Computed values

DFT-r2SCAN run on cubic Ir₇La₄Ge₆ in #229, 193Ir Mössbauer parameters finished: mean isomer shift δ with respect to metallic iridium = -0.06 mm/s
DFT-r2SCAN run on WIr2 in Cmcm, 193Ir Mössbauer spectrum finished: mean isomer shift δ with respect to metallic iridium = 0.53 mm/s
DFT-r2SCAN run on tetragonal Ir₄HfLa₂Ge₃ in #115, 193Ir Mössbauer parameters finished: mean isomer shift δ with respect to metallic iridium = 0.40 mm/s
DFT-r2SCAN run on tetragonal Ir₅Hf₄Ca in #123, 193Ir Mössbauer parameters finished: mean isomer shift δ with respect to metallic iridium = 1.23 mm/s
DFT-r2SCAN run on Ta2MnCoIr2Zn2 in P-4m2, 193Ir Mössbauer spectrum finished: mean isomer shift δ with respect to metallic iridium = 1.08 mm/s
DFT-r2SCAN run on tetragonal Ir₄Y₂GeSi₃ in #115, 193Ir Mössbauer parameters finished: mean isomer shift δ with respect to metallic iridium = 0.61 mm/s
DFT-r2SCAN run on La2RuIr3Sb4 in P-4m2, 193Ir Mössbauer spectrum finished: mean isomer shift δ with respect to metallic iridium = -0.39 mm/s
DFT-r2SCAN run on monoclinic InIr in #12, 193Ir Mössbauer parameters finished: mean isomer shift δ with respect to metallic iridium = -0.94 mm/s